Computed values

- amorphous InGaZnO4 quenched at 3 K/ps, In atom (bonded to 5 O at 2.09 to 2.19 Å), defect-free, quenched sample 8: HSE06 on r2SCAN geometries (remark: such values missed their lab check, which had only other elements; a learned potential made the glass; the sign means little, as η is near 1) indium-115 quadrupolar coupling C_Q 166 MHz